An O atom (of a hydroxyl; neighbours Ga at 1.88 Å (which has 4 O), In at 2.15 Å (5 O); H at 0.966 Å; 0.97 Å from the defect) at interstitial H (charge +1; as a hydroxyl; nearest metals Ga at 2.4 Å, In at 2.6 Å, Zn at 3.2 Å, Zn at 3.4 Å and Ga at 3.8 Å) in amorphous InGaZnO4 of low density (5.24 g/cm³) was studied in HSE06 ΔSCF on r2SCAN geometries (remark: a learned potential made the glass; the structure isn't a minimum in HSE06; without the cell's charged background, about 0.2 eV higher per unit of positive charge), where its O 1s BE shift vs. mean O BE of the defect-free film equals 2.06 eV.